| Compound | System | Method | Remark | Result |
|---|---|---|---|---|
| Si | (Se$_{Si}$–O$_{i}$) defect complex, charge +1, Cs symmetry, local vibrational mode: the 2nd highest of 2, mostly of atoms other than the defect's O | PBEsol at r2SCAN's lattice | - | harmonic frequency calculated in the 64-atom host supercell with one k-point 624 cm⁻¹ |
| (101)-oriented alpha-cristobalite SiO$_{2}$ with 4.9 Q3 Si-OH surface sites per nm² | band of the torsion of OH bonded to Si (one mode per cell) at the reacting site after the step O-H* + HfCl4 → O-HfCl3* + HCl, 1.6 nm² per periodic cell | GGA-PBEsol | such values missed their lab check in r2SCAN+rVV10; the product may have lower forms | harm. freq. 529 cm⁻¹ |
| baddeleyite-type HfO$_{2}$ | (C$_{O}$–Si$_{Hf}$) defect complex, charge +3, at a 3-fold site of O, C1 symmetry, local vibrational mode: the 2nd highest of 2, mainly a stretch of O-C | r2SCAN meta-GGA | its lab check passed, but had no case like this | harm. freq. 1065 cm⁻¹; harmonic LVM frequency (defect carbon as ¹³C instead of ¹²C) 1038 cm⁻¹; harmonic frequency with the defect's ²⁸Si replaced by ³⁰Si 1064 cm⁻¹; ω$_{harm}$ (¹⁶O→¹⁸O, one O at 1.39 Å from defect C) 1052 cm⁻¹ |
| OH/H-terminated Ge(100)-(2×1) (one of each per dimer, all OH on the same side of the dimer row) | band of the antisymmetric C-H stretch of CH3 bonded to N (the 3rd highest in wavenumber of 3 such; 4 modes per cell) at the reacting site after the step O-H* + Hf(NEtMe)4 → O-Hf(NEtMe)3* + HNEtMe, 1.3 nm² per periodic cell | r2SCAN+rVV10 | the product may have lower forms | harmonic vibrational frequency (intensity-weighted average) 2989 cm⁻¹; Morse-corrected vibrational frequency 2858 cm⁻¹; harmonic frequency of the deuterated isotopologue (D replacing H) 2214 cm⁻¹ |
| β-Si3N4(0001) with 6.0 NH2 and 6.0 NH per nm² | band of the N-H stretch of weakly hydrogen-bonded NH2 bonded to Hf and Si (one mode per cell) at the reacting site before the step N-HfCl3* + NH3 → N-HfCl2(NH2)* + HCl (earlier: HfCl4 binds at N-H and loses Cl as HCl), 1.5 nm² cell | GGA-PBEsol | such values missed their lab check in r2SCAN+rVV10 | harm. freq. 3163 cm⁻¹ |
| hydroxylated bixbyite In$_{2}$O$_{3}$(111) surface with 3.4 bridging OH/nm² | band of the bend of OH bonded to Hf and In (the higher in wavenumber of 2 such; one mode per cell) at the reacting site after the step O-H* + HfCl4 → O-HfCl3* + HCl, 1.8 nm² per periodic cell | GGA-PBEsol | such values missed their lab check in r2SCAN+rVV10; the product may have lower forms | harm. freq. 815 cm⁻¹ |
| clean AlN(10-10) | band of the N-H stretch of weakly hydrogen-bonded NH2 bonded to Al and N (one mode per cell) at the reacting site after the step N2H4(g) → N2H3* + H* (at two bonded surface atoms (bare Al and bare N)), 1.2 nm² cell | r2SCAN+rVV10 | the product may have lower forms | harm. freq. 3217 cm⁻¹; harmonic frequency of the deuterated isotopologue (D replacing H) 2338 cm⁻¹ |